1. gaseous TeH(vinyl): PBE0-D3(BJ) electric dipole moment 0.71 D, orbital energy of the HOMO -6.15 eV, calculated HOMO-LUMO separation 5.30 eV, ZPE 126.5 kJ mol⁻¹, standard entropy S° at 298 K 306 J/(mol K), harmonic IR peak position of the most intense band 2152 cm^-1
2. N(CH₃)₂* -> CH₃NCH₂* + H* on γ-TiAl(110) with Al termination: harmonic transition-state theory on optB88-vdW//rev-vdW-DF2 (remark: the same calculation in rev-vdW-DF2 missed its lab check on barriers) base-10 logarithm of the forward reaction rate constant in s⁻¹ at 200 °C 1.1, base-10 logarithm of the forward reaction rate constant in s⁻¹ at 300 °C 3.2, base-10 logarithm of the forward reaction rate constant in s⁻¹ at 400 °C 4.6, base-10 logarithm of the per-site reverse rate constant in s⁻¹ at 300 °C and unit coverages 3.9
3. anatase TiO2 with 1 Be for Ti and 1 O vacancy in 8 formula units, lowest arrangement found, stress-free, space group P1: DD-PBE0 on r2SCAN+rVV10 geometries (remark: not checked against measurements) calculated VBM–CBM gap 4.20 eV
4. gaseous SeCl(NMe2)⁻, doublet, in loosely held pieces, anion of: chloro(dimethylamido)selenium: ωB97X-D3(BJ) d(Se–Cl) 5.755 angstrom, d(Se–N) 1.777 angstrom
5. t-ZrO₂:Be (P42/nmc) with 3.12% Be on the cation sublattice and 1.56% charge-compensating V_O on the O sublattice, film constrained in plane to the (001) net of the polar phase, biaxially strained by -2%, own lowest-energy orientation, alloy modeled by one Zr₃₁BeO₆₃ SQS: PBEsol (remark: not checked against measurements) shortest pseudocubic lattice parameter 4.967 angstrom, intermediate edge length of the pseudocubic cell 5.098 angstrom, long-axis lattice parameter of the pseudocubic cell 5.148 angstrom
6. the gas-phase reaction Al(iPr-amd)Cl2 → Al(iPr-amd)Cl + Cl, iPr-amd: N,N'-diisopropylacetamidinate: a collision-limit estimate on r2SCAN-D4//PBE0-D3(BJ) with Lindemann falloff (remark: not checked against measurements) log₁₀ k_ub (s⁻¹), upper bound at T = 300 °C and p(N₂) = 100 Pa -29.5
7. gas-phase reaction GeCl3(OiPr) → GeCl3(OH) + propene: transition-state theory on PBE0-D3(BJ) (remark: not checked against measurements) base-10 logarithm of the high-pressure limiting rate constant (in s⁻¹) at 200 °C -10.5, base-10 logarithm of the high-pressure limiting rate constant (in s⁻¹) at 300 °C -6.3, base-10 logarithm of the high-pressure limiting rate constant (in s⁻¹) at 400 °C -3.3
8. clean (110) facet of Mo, reaction Ru(tmm)(CO)3 → Ru(tmm)(CO)2* + CO* (Ru(tmm)(CO)3 = tricarbonyl(trimethylenemethane)ruthenium) at a full inhibitor layer of butanethiol (bound by BuSH → C4H9S* + ½ H2; 5.9 per nm²), 1.54 nm² supercell: optB88-vdW//r2SCAN+rVV10 (remark: not checked against measurements; from a constrained structure, not a true saddle; the inhibitors move aside, over an unknown barrier) E_TS relative to the separated reactants 3.45 eV, transition-state energy relative to the adsorbed state 3.93 eV, shift of the transition-state energy by the inhibitor, inhibited less uninhibited surface, each at its best site 7.95 eV
9. Al,Sc-codoped polar orthorhombic (Pca2_1) ZrO₂ with Al on 3.12% and Sc on 3.12% of the cation sites and compensating vacancies on 1.56% of the O sites, fully relaxed, one Zr₃₀AlScO₆₃ SQS, lowest unconstrained polarization switching pathway found for 32 f.u.: PBEsol (remark: not checked against measurements) polarization switching barrier 30.3 meV per formula unit
10. an isolated pair of neutral He and Au atoms, lowest electronic state found, relative to the separate atoms: scalar-relativistic CCSD(T) (remark: not checked against measurements) interaction energy ΔE_int at 1.4 Å 3.212 eV, interaction energy ΔE_int at 1.5 Å 2.194 eV, interaction energy ΔE_int at 1.6 Å 1.559 eV, interaction energy ΔE_int at 1.8 Å 0.865 eV, interaction energy ΔE_int at 2 Å 0.508 eV, interaction energy ΔE_int at 2.2 Å 0.296 eV
11. Si(100)-(2×1), with one OH and one H on each dimer, and every OH on the same side of the row, etch step (*Si)2(*SiH)Si(OH) + HF(g) + HF(g) → (*Si)2SiF(OH) + *SiH2 + HF(g) (HF breaking the Si-Si dimer bond, with a second HF as the proton's relay), 1.18 nm² cell: r2SCAN+rVV10 new silicon–fluorine bond length in the product 1.61 angstrom, new silicon–hydrogen bond length in the product 1.48 angstrom
12. transition state of the gas-phase oxidative addition Rh(MeCp) + NH3 → RhH(MeCp)(NH2), on the S = 1 surface: ωB97X-D3(BJ) r(N–H) for the bond being broken 1.55 angstrom, Mayer bond order of the breaking N–H bond 0.40, length of the forming Rh–N bond 2.00 angstrom, BO_Mayer(Rh–N) of the forming bond 0.65, length of the forming Rh–H bond 1.60 angstrom, BO_Mayer(Rh–H) of the forming bond 0.59